Q: What does PBEsol give for SrMgO₄ (C2, no. 5)?
A: The electron band mass is 1.32 m_0.

Q: What does r2SCAN give for LaNi3Si (P4mm) (on the lattice of LaPd3Si)?
A: The c-axis resistivity–mean free path product is 14.11 10⁻¹⁶ Ω m².

Q: What does HSE06+D3(BJ) give for stibnite (Sb2S3) (Pnma) (remark: without LO-TO splitting)?
A: The ω_max(Γ) is 357 cm-1.

Q: What does GLLB-SC give for Sr₃NF₃ (Pm3̄m, no. 221)?
A: The computed E_g is 3.73 eV.

Q: What does LDA give for defect chalcopyrite HgAl₂Se₄ (I4̄, no. 82)?
A: The formation energy is -0.67 eV atom⁻¹.

Q: What does PBEsol+U give for AlAsO₄ (F4̄3m, no. 216) (remark: doubtful)?
A: The directionally averaged hole effective mass (harmonic mean) is 1.768 m_0.

Q: What does SevenNet-0 (machine-learned potential) give for Sc4HfTiCo6 (I4/mmm) (remark: without LO-TO splitting)?
A: The ω_max(Γ) is 211 cm-1.

Task: estimate the PBEsol result for Cs₂Li₄PSb (Pmm2, no. 25).
Answer: min. optical phonon freq. at Γ (imag. as negative) 29.31 cm-1